First-principles data

bare C54-TiSi2(001) surface relative to amorphous SiO2 (OH density 4.1 nm⁻²), initial uptake of HfCl4 after the inhibitor 3-hexyne (100 Pa; a full layer wherever it stays), under 10 Pa of precursor by transition-state theory on rev-vdW-DF2//r2SCAN+rVV10 (no better than guessing on published processes) (remark: this method missed its lab check on sticking probabilities; first steps on ideal surfaces, not a film's selectivity; one patch of a glass that a learned potential made; the limits are for a further step that takes 1 s or no time; the slab has a lower form; this approach missed its lab check on selectivity; uptake on TiSi2(001) is rough) → lower limit of log10 of the uptake rate on TiSi2(001) over that on SiO2 at 150 °C -27.4, lower limit of log10 of the uptake rate on TiSi2(001) over that on SiO2 at 250 °C -25.2, lower limit of log10 of the uptake rate on TiSi2(001) over that on SiO2 at 350 °C -23.3, upper-bound log10 uptake-rate ratio TiSi2(001)/SiO2 at 150 °C -16.7, upper-bound log10 uptake-rate ratio TiSi2(001)/SiO2 at 250 °C -14.0, upper-bound log10 uptake-rate ratio TiSi2(001)/SiO2 at 350 °C -11.9